Within r²SCAN, perovskite NdRhO3 (Pnma) (at T = 300 K) is found to have a phonon frequency below which 50% of the heat is carried of 71 1/cm and a phonon frequency below which 90% of the heat is carried of 205 1/cm.
Within r2SCAN+rVV10, K3Pb2PaS6 (C2/m) (at T = 300 K) is found to have a phonon frequency below which 50% of the heat is carried of 30 1/cm and a phonon frequency below which 90% of the heat is carried of 127 1/cm.
Within r²SCAN, Na2CaV4O12 (P4/nbm) (at 300 K) is found to have a phonon frequency below which 50% of the heat is carried of 58 1/cm and a phonon frequency below which 90% of the heat is carried of 243 1/cm.
Within r²SCAN, Sr4SnO6 (R-3c) (at T = 600 K) is found to have a phonon frequency below which 50% of the heat is carried of 59 1/cm and a phonon frequency below which 90% of the heat is carried of 235 1/cm.
Within r²SCAN, CuAlTiS4 (Imma) (at T = 300 K) is found to have a phonon frequency below which 50% of the heat is carried of 46 1/cm and a phonon frequency below which 90% of the heat is carried of 134 1/cm.
Mg2NiO3 (C2/m) (at T = 600 K) was studied in r2SCAN+U, where its phonon frequency below which 50% of the heat is carried equals 107 1/cm and its phonon frequency below which 90% of the heat is carried equals 344 1/cm.
Sr3SbBO3 (P63/mmc) (at T = 600 K) was studied in r²SCAN, where its phonon frequency below which 50% of the heat is carried equals 55 1/cm and its phonon frequency below which 90% of the heat is carried equals 143 1/cm.
Sr6HoSc(BO3)6 (R-3) (at 300 K) was studied in r²SCAN, where its phonon frequency below which 50% of the heat is carried equals 51 1/cm and its phonon frequency below which 90% of the heat is carried equals 175 1/cm.